{"compound": "orthorhombic GaTaO4", "space_group": "Pbcn", "method": "r2SCAN meta-GGA", "electric field gradient V_zz at Ga [×10²¹ V/m²]": -1.96, "Ga quadrupolar asymmetry parameter η_Q": 0.73, "Ga NQCC (absolute value) [MHz]": 8.09, "highest NQR transition frequency for Ga [MHz]": 4.39, "electric field gradient V_zz at Ta [×10²¹ V/m²]": -8.67, "Ta quadrupolar asymmetry parameter η_Q": 0.58}
{"compound": "BaAgBSe3", "space_group": "C2/m", "method": "r2SCAN+rVV10", "electric field gradient V_zz at Ag [×10²¹ V/m²]": -18.2, "Ag quadrupolar asymmetry parameter η_Q": 0.24, "electric field gradient V_zz at Ba [×10²¹ V/m²]": 4.76, "Ba quadrupolar asymmetry parameter η_Q": 0.08, "Ba NQCC (absolute value) [MHz]": 27.2, "highest NQR transition frequency for Ba [MHz]": 13.6}
{"compound": "rhombohedral La2TeS", "space_group": "R-3m", "method": "r2SCAN+rVV10", "electric field gradient V_zz at S [×10²¹ V/m²]": -0.14, "S quadrupolar asymmetry parameter η_Q": 0.00, "S NQCC (absolute value) [MHz]": 0.233, "highest NQR transition frequency for S [MHz]": 0.116}
{"compound": "trigonal EuMn2Sb2", "space_group": "P-3m1", "method": "r2SCAN+rVV10", "electric field gradient V_zz at Eu [×10²¹ V/m²]": -0.51, "Eu quadrupolar asymmetry parameter η_Q": 0.00, "Eu NQCC (absolute value) [MHz]": 11.1, "highest NQR transition frequency for Eu [MHz]": 3.34, "electric field gradient V_zz at Mn [×10²¹ V/m²]": -1.34, "Mn quadrupolar asymmetry parameter η_Q": 0.00}
{"compound": "orthorhombic Ca3In4Sn", "space_group": "Cmcm", "method": "r2SCAN meta-GGA", "electric field gradient V_zz at Sn [×10²¹ V/m²]": -15.7, "Sn quadrupolar asymmetry parameter η_Q": 0.48}
{"compound": "monoclinic Sr2Pt5B4", "space_group": "C2/m", "method": "r2SCAN meta-GGA", "electric field gradient V_zz at Sr [×10²¹ V/m²]": -2.98, "Sr quadrupolar asymmetry parameter η_Q": 0.59, "Sr NQCC (absolute value) [MHz]": 22.0, "highest NQR transition frequency for Sr [MHz]": 3.56}
{"compound": "orthorhombic GeO2", "space_group": "Fddd", "method": "r2SCAN meta-GGA", "electric field gradient V_zz at Ge [×10²¹ V/m²]": -1.90, "Ge quadrupolar asymmetry parameter η_Q": 0.69, "Ge NQCC (absolute value) [MHz]": 9.00, "highest NQR transition frequency for Ge [MHz]": 1.44}
{"compound": "tetragonal V3Pd2", "space_group": "I4/mmm", "method": "r2SCAN meta-GGA", "electric field gradient V_zz at Pd [×10²¹ V/m²]": -5.21, "Pd quadrupolar asymmetry parameter η_Q": 0.08, "Pd NQCC (absolute value) [MHz]": 83.1, "highest NQR transition frequency for Pd [MHz]": 24.9}
{"compound": "tetragonal Ba4Sb2F", "space_group": "I4/mmm", "method": "r2SCAN+rVV10", "electric field gradient V_zz at Sb [×10²¹ V/m²]": -5.68, "Sb quadrupolar asymmetry parameter η_Q": 0.00, "Sb NQCC (absolute value) [MHz]": 74.6, "highest NQR transition frequency for Sb [MHz]": 22.4, "electric field gradient V_zz at F [×10²¹ V/m²]": 1.66, "F quadrupolar asymmetry parameter η_Q": 0.00}
{"compound": "Ba2Cu2PaSe5", "space_group": "C2/m", "method": "r2SCAN+rVV10", "electric field gradient V_zz at Ba [×10²¹ V/m²]": 5.53, "Ba quadrupolar asymmetry parameter η_Q": 0.63, "Ba NQCC (absolute value) [MHz]": 31.5, "highest NQR transition frequency for Ba [MHz]": 16.8, "electric field gradient V_zz at Cu [×10²¹ V/m²]": 1.70, "Cu quadrupolar asymmetry parameter η_Q": 0.29}
{"compound": "monoclinic Na2ScNpS4", "space_group": "P2/m", "method": "r2SCAN meta-GGA", "electric field gradient V_zz at Sc [×10²¹ V/m²]": 0.87, "Sc quadrupolar asymmetry parameter η_Q": 0.74, "Sc NQCC (absolute value) [MHz]": 4.62, "highest NQR transition frequency for Sc [MHz]": 0.932}
{"compound": "orthorhombic Cs2H2Cl3F", "space_group": "Fmm2", "method": "r2SCAN+rVV10", "electric field gradient V_zz at Cs [×10²¹ V/m²]": 5.92, "Cs quadrupolar asymmetry parameter η_Q": 0.04, "Cs NQCC (absolute value) [MHz]": 0.491, "highest NQR transition frequency for Cs [MHz]": 0.105, "electric field gradient V_zz at F [×10²¹ V/m²]": 18.8, "F quadrupolar asymmetry parameter η_Q": 0.00}